DFT results

Mn2N (space group P63/mmc), +1.2% biaxial strain in the (0001) plane | HSE12s (remark: without LO-TO splitting) | highest phonon wavenumber at q = 0 (without LO–TO splitting) 644 cm-1
Au2Ag3 (space group I4/mmm), at 3 GPa | HSE | theoretical E_gap 0.00 eV
ScMg3AlO6 (space group R3m) | GGA-PBEsol | ΔE_f -2.98 eV atom⁻¹
PdAu2In (space group P4/mmm) | r²SCAN | a-axis length 4.113 angstrom | c-axis length 4.138 angstrom | mass per unit volume 14.60 g cm⁻³ | mean distance to the closest neighbouring atom 2.908 angstrom
LiCa4P3N6 (space group Im-3m) | HSE | Poisson's ratio (Voigt–Reuss–Hill average) 0.257 | longitudinal sound velocity v_l (polycrystalline) 6.455 km/s | v_t (polycrystal) 3.691 km/s | Debye temperature from elastic constants 496.2 K
Ga5N2AsSb2 (space group Cm) | HISS | average volume per atom 19.0 Å3/atom
NaCa4B3N6 (space group Im-3m) | LAK | hole effective mass m_h* harmonically averaged over directions 0.822 m_0
RbTlPdF3Br (space group Pm), (001)-plane biaxial strain: +2%, cell clamped out of plane | evGW0@r²SCAN | theoretical E_gap 4.74 eV
Ti3CuN2 (space group P6_3/mmc) | PET-MAD-S 1.6 (machine-learned potential) | K_0 186 GPa
Y4Pt3Pd (space group P4/mmm) | r²SCAN+SOC | average DOS within approximately ±0.2 eV of the Fermi level 0.525 states/eV per atom
InSnTe3 (space group P-31m) | rVV10 | K_0 25 GPa
PbCd3Se3S (space group Cm) | SevenNet-0+D3(BJ) (machine-learned potential) | average volume per atom 29.9 Å3/atom
Ti2IrCu5 (space group C222) | GGA-PBEsol | ΔE_f -0.23 eV atom⁻¹
Zn4SSeTe2 (space group I-42m) | r²SCAN | mass per unit volume 5.277 g cm⁻³ | mean distance to the closest neighbouring atom 2.453 angstrom | a-axis length 5.836 angstrom | c-axis length 11.60 angstrom | mean nearest-neighbour (NN) distance of zinc for a coordination number of 4 2.525 angstrom
YSc3In2N6 (space group P3m1), (10-10)-plane biaxial strain: +4.5%, cell clamped out of plane | optB86b-vdW | theoretical E_gap 0.42 eV
Ag2PdSn (space group Amm2) | optB86b-vdW | average DOS within approximately ±0.2 eV of the Fermi level 0.385 states/eV per atom | Fermi-surface average of v_F 7.995 10⁵ m/s